{"formula": "monoclinic hafnium oxide", "case": "(001) biaxial strain, ε = +2.4%", "xc": "PBE", "CBM effective mass [m₀]": 1.40}
{"formula": "GeSi3C4", "sg": "P3m1", "xc": "GFN1-xTB (tight binding)", "CBM effective mass [m₀]": 0.60}
{"formula": "GeC", "sg": "R-3m", "xc": "PBE+D3(BJ)", "CBM effective mass [m₀]": 0.29}
{"formula": "zirconium titanate", "sg": "P2/c", "case": "(010) biaxial strain, ε = -1%", "xc": "PBEsol", "CBM effective mass [m₀]": 0.67}
{"formula": "sapphire (alumina)", "case": "(0001) biaxial strain, ε = -2.4%", "xc": "optB88-vdW", "CBM effective mass [m₀]": 0.39}
{"formula": "In₄GaAlP₆", "sg": "Cm", "case": "+1.5% uniaxial deformation along [100]", "xc": "PBE", "CBM effective mass [m₀]": 0.07}
{"formula": "h-BN", "sg": "P63/mmc", "xc": "GFN1-xTB (tight binding)", "CBM effective mass [m₀]": 0.71}
{"formula": "KInTe₂", "sg": "I4/mcm", "xc": "GLLB-SC", "CBM effective mass [m₀]": 0.28}
{"formula": "CdMnSSe", "sg": "Cm", "xc": "optB88-vdW", "CBM effective mass [m₀]": 0.10}
{"formula": "potassium trisulfide", "sg": "Cmc2₁", "xc": "r2SCAN", "CBM effective mass [m₀]": 0.60}
{"formula": "Mo₂SSe₂Te", "sg": "Cm", "case": "-1.2% uniaxial deformation along [001]", "xc": "r2SCAN+D3(BJ)", "CBM effective mass [m₀]": 0.63}
{"formula": "RbCsMg₂F₆", "sg": "P4/mmm", "xc": "LDA", "CBM effective mass [m₀]": 0.44}
{"formula": "MgZn3O4", "sg": "Pmm2", "case": "+1.6% uniaxial strain along [100], other dimensions held", "xc": "r2SCAN", "CBM effective mass [m₀]": 0.24}
{"formula": "Ca₂ZrTiO₆", "sg": "I4/m", "xc": "PBE", "remark": "doubtful", "CBM effective mass [m₀]": 0.96}
{"formula": "In₂GaAlO₆", "sg": "P6̄m2", "case": "-1.6% uniaxial deformation along [0001]", "xc": "LDA", "CBM effective mass [m₀]": 0.22}
{"formula": "Cd₃MnTe₄", "sg": "Pmm2", "xc": "LDA", "CBM effective mass [m₀]": 0.11}
{"formula": "BaAl₂HfO₆", "sg": "P4/mmm", "xc": "LDA (VWN)", "CBM effective mass [m₀]": 0.53}
{"formula": "lead scandium niobate", "sg": "Amm2", "xc": "r2SCAN", "CBM effective mass [m₀]": 1.14}
{"formula": "barium monoferrite (BaFe₂S₄)", "case": "(001) biaxial strain, ε = +2.4%", "xc": "r2SCAN+rVV10", "remark": "doubtful", "CBM effective mass [m₀]": 2.94}
{"formula": "Rb₄TiPtBr₁₂", "sg": "P3̄m1", "xc": "PBEsol", "CBM effective mass [m₀]": 0.76}
{"formula": "Cu₃NbSe₃S", "sg": "R3m", "case": "(112̄0) biaxial strain, ε = +1%", "xc": "RPBE", "remark": "doubtful", "CBM effective mass [m₀]": 1.10}
{"formula": "LiCaHSiO₄", "sg": "P2₁", "xc": "PBEsol", "CBM effective mass [m₀]": 0.49}
{"formula": "Cu2InAlO4", "sg": "P2/m", "case": "-2.4% biaxial strain in the (001) plane", "xc": "r2SCAN+rVV10", "CBM effective mass [m₀]": 0.54}
{"formula": "SnSi7C8", "sg": "Pm", "case": "-1.5% biaxial strain in the (001) plane", "xc": "GFN1-xTB (tight binding)", "remark": "doubtful", "CBM effective mass [m₀]": 0.57}